DFT-PBEsol predicts that a (010) slab of orthorhombic TiMo (Cmmm) (d_slab = 9.3 Å) has a work function Φ of 4.20 eV.

DFT-PBE gives the (001) surface of Ta2VC3 (Immm) (4.7 Å film) an average DOS within approximately ±0.2 eV of the Fermi level of 0.754 states/eV per atom.

PET-OMat-S (machine-learned potential) gives hexagonal Th5Bi3 (P63/mcm) a formation energy of -0.42 eV per atom.

DFT-PBE predicts that a (001) slab of stishovite (SiO2) (P42/mnm) (d_slab = 5.4 Å) (remark: doubtful: it includes the strain energy of another functional's geometry) has a surface energy σ of 0.60 J/m^2. Measurements on SiO2 (amorphous) find a mean surface energy of 0.259 J/m² (296 K, heat of solution).

DFT-PBEsol predicts that monoclinic NiNbO4 (P2/c) has an atomic volume of 10.1 Å³ per atom.

DFT-PBEsol gives a (10-10) slab of rhombohedral Na2Li4InSb (R-3m) (d_slab = 6.9 Å) a calculated electronic band gap of 0.00 eV.

r²SCAN+D3(BJ) gives rhombohedral Ga4AlAs5 (R3m) a calculated largest energy gap near the Fermi level of 1.154 eV and a calculated gap between the highest occupied and lowest unoccupied levels of 1.154 eV. When Al0.2Ga0.8As (alloy, F-43m) is measured, the band gap is 1.76 eV (film, low temperature, -400 mV bias, photocurrent onset).

DFT (r2SCAN) gives neutral antisite Li on the Pb sublattice in hexagonal Li2MgPb (P63/mmc) (24 atoms/cell) a mean outward NN displacement Δr around the defect of 0.015 Å and a maximum change in position of a host atom of 0.090 Å.

DFT-PBEsol predicts that neutral antisite Pb on the Zr sublattice in a sheet of PbZrS2F2 (relative to the pure elements, supercell of 24 atoms) has an E_f of 5.90 eV.

DFT (r2SCAN) gives BaSrAu10 (P6/mmm) an average DOS within approximately ±0.4 eV of the Fermi level of 0.354 states/eV per atom.

rev-vdW-DF2 predicts that a two-dimensional crystal of rucklidgeite (PbBi2Te4) (1L nanosheet) has an E_vac − E_VBM of 5.58 eV.

DFT-PBEsol gives a neutral missing C atom in 211 MAX phase Zr2AlC (relative to the pure elements, supercell of 32 atoms) an E_f of 2.95 eV.

DFT-PBE predicts that a (11-20) slab of hexagonal WCo (P-6m2) (d_slab = 4.0 Å) has a calculated electronic band gap of 0.00 eV.

DFT (r2SCAN) predicts that a (111) slab of L12 ScAl3 (Pm-3m) (d_slab = 11.8 Å) (remark: doubtful: it includes the strain energy of another functional's geometry) has a surface energy σ of 1.35 J/m^2.

DFT (LDA) gives a (11-20) slab of rhombohedral Ga2In3As5 (R3m) (d_slab = 6.3 Å) an E_vac − E_VBM of 5.13 eV.

DFT-PBE predicts that triclinic Ge2SnSiO8 (P1) has a bulk modulus K of 16 GPa.

vdW-DF-cx predicts that Na2TaNbO6 (R3) has a calculated electronic band gap of 2.64 eV.

DFT-PBEsol predicts that tetragonal LuTiN2 (P4/mmm) has a lattice parameter a of 3.163 Å, a lattice parameter c of 4.446 Å, a calculated density of 9.364 g/cm^3, a ⟨dNN⟩ of 2.223 Å and a separation of the closest pair of atoms of 2.223 Å.

DFT (r2SCAN) predicts that the (010) surface of Al3NPSb (Cm) (7.3 Å film) has a calculated smallest valence-to-conduction band gap at the same k-point of 1.426 eV.

HSE03 gives a sheet of SnZnSe2 (R3m) (2 layers) (remark: doubtful) an E_vac − E_CBM of 5.85 eV.

PET-OMat-S (machine-learned potential) predicts that Sb substituting for Si in MoSiC2 (P63mc) (1 in 8) has an energy of substitution of 2.88 eV.

PET-OMat-S (machine-learned potential) gives a (001) slab of orthorhombic PtSn4 (Ccce) (d_slab = 9.6 Å) a surface energy σ of 0.54 J/m^2.

DFT-PBE predicts that a (001) slab of B1 InP (d_slab = 16.4 Å) has a work function Φ of 4.63 eV. As measured, InP (zincblende, F-43m) has a work function of 4.65 eV (5e+15 carriers per cm³, 300 K, n-type, photoemission).

DFT-PBE predicts that a (111) slab of cubic K2WCl6 (Fm-3m) (d_slab = 17.3 Å) has an average DOS within approximately ±0.2 eV of the Fermi level of 1.287 states/eV per atom.